Compound	Space group	Theory	Density of states within about 0.4 eV of the Fermi level [states/eV per atom]
Sr3MgY3S8	R-3m	SG4	0.184